DFT results

Task: estimate the r²SCAN result for Ni5Pt7 in Pmmm.
Answer: magnitude of the Pt spin magnetic moment with spin-orbit coupling 0.24 μB and net spin magnetisation including spin-orbit coupling 6.15 μB per formula unit

Task: estimate the r²SCAN result for BaWO2F4 in P2/c.
Answer: ΔE(VB1–VB2) 0.00 eV